{"compound": "O3W", "space_group": "P4/nmm", "experiment": "a = 5.25, c = 3.915 Å (α (tetragonal), phase stable 720 to 900 C); O3W (α): density 7.29 g/cm³ (theoretical (X-ray) density)", "method": "r²SCAN", "volumetric mass density [g/cm³]": 6.871, "lattice parameter a [Å]": 5.327}
{"compound": "As4Cu4Y3", "space_group": "Immm", "method": "r²SCAN", "mean atomic volume [Å³ per atom]": 18.4}
{"compound": "Ga4In2S3Te3", "space_group": "Cm", "method": "r²SCAN+D3(BJ)", "minimum first-shell distance around Ga [Å]": 2.318, "longest Ga–X distance (X = first-shell neighbor) [Å]": 2.703}
{"compound": "BiSb5Te9", "space_group": "P3m1", "method": "BEEF-vdW", "remark": "doubtful: the gap is so narrow that the bands may be inverted", "conduction-band effective mass [m₀]": 0.11}